Computed values

r2SCAN+U predicts that BaCr2O5Pb [P1] has a maximum on-site magnetic moment of 2.43 Bohr magnetons, a net magnetization of 0.00 T and an E(lowest non-FM order) − E(FM) of -18 meV per magnetic atom.
r²SCAN predicts that Cr3Si5Zr2 [Fmmm] has a maximum on-site magnetic moment of 2.04 Bohr magnetons, a net magnetization of 0.27 T, a magnitude of the spin polarisation P at the Fermi energy of 10 % and an E(lowest non-FM order) − E(FM) of -104 meV per magnetic atom.
r2SCAN+U gives Al4Mo6O15 [R-3c] a maximum on-site magnetic moment of 1.67 Bohr magnetons and an E(lowest non-FM order) − E(FM) of -437 meV per magnetic atom.
r²SCAN gives BaSe4V [Pc] a maximum on-site magnetic moment of 1.24 Bohr magnetons, a net magnetization of 0.00 T and an E(lowest non-FM order) − E(FM) of -73 meV per magnetic atom.
r2SCAN+rVV10 gives AlAs3Mn3 [P4_2/mnm] a maximum on-site magnetic moment of 4.01 Bohr magnetons, a net magnetization of 0.00 T and an E(lowest non-FM order) − E(FM) of -410 meV per magnetic atom.
r²SCAN gives Cu8Mg3O16 [P-4] (remark: the magnetic order is undecided) a maximum on-site magnetic moment of 0.21 Bohr magnetons, a net magnetization of 0.08 T, a magnitude of the spin polarisation P at the Fermi energy of 100 % and an E(lowest non-FM order) − E(FM) of 2 meV per magnetic atom.
r²SCAN predicts that Ba2C [C2/m] has a maximum on-site magnetic moment of 0.47 Bohr magnetons, a net magnetization of 0.00 T, a magnitude of the spin polarisation P at the Fermi energy of 0.00 % and an E(lowest non-FM order) − E(FM) of -44.4 meV per magnetic atom.
r2SCAN+rVV10 predicts that FMoO2 [P4/mmm] has a maximum on-site magnetic moment of 0.38 Bohr magnetons, a net magnetization of 0.00 T, a magnitude of the spin polarisation P at the Fermi energy of 0.00 % and an E(lowest non-FM order) − E(FM) of -21 meV per magnetic atom.